crystal	space group	case	theory	remark	result
Sc2SeTe2	-	free-standing 2D crystal, uniaxial strain of +1.2% in the sheet plane, transverse to the shortest primitive vector	PBEsol	doubtful	ionization potential 5.32 eV
AlCuRu	I4mm	-	PET-OMAD-S (machine-learned potential)	-	bulk modulus 183 GPa
Mg6ZnO7	R-3m	-	PBEsol	-	formation energy -2.57 eV per atom
Ge3NbSi3W2	I4mm	+1% (100) biaxial strain	r2SCAN	-	volume 14.8 Å³ per atom
O3Sc2	R3m	+1% axial strain along [1-100] at fixed cross-section	PBEsol	-	mean distance to the nearest neighbour 2.047 Å; shortest distance from Sc to its first shell of neighbours 1.975 Å; longest distance from Sc to its first shell of neighbours 2.267 Å
PbTi2SnO6	R32	-	SevenNet-0 (machine-learned potential)	without LO-TO splitting	highest zone-center phonon frequency 748 cm⁻¹
Ta2W3	Fmmm	-	LDA	-	density of states within about 0.2 eV of the Fermi level 0.581 states/eV per atom
Al8As5P3	P2	-	r2SCAN	-	volume 21.9 Å³ per atom
Fe6Nb7	R-3m	-	PET-OMat-S (machine-learned potential)	-	elastic constant C44 52.24 GPa; Poisson's ratio (Hill average) 0.341; longitudinal speed of sound in a polycrystal 5.195 km/s; transverse speed of sound in a polycrystal 2.549 km/s; elastic Debye temperature 347.1 K
CGa2S	P3m1	-	PBE	-	elastic constant C44 32.19 GPa; longitudinal speed of sound in a polycrystal 5.740 km/s; transverse speed of sound in a polycrystal 3.355 km/s; elastic Debye temperature 431.8 K
CuIn2O4	I4/mmm	-	PW91	-	calculated band gap 0.00 eV
Co3NiSi8	Cmmm	-1% biaxial strain in the (010) plane	PBE	-	volume 12.8 Å³ per atom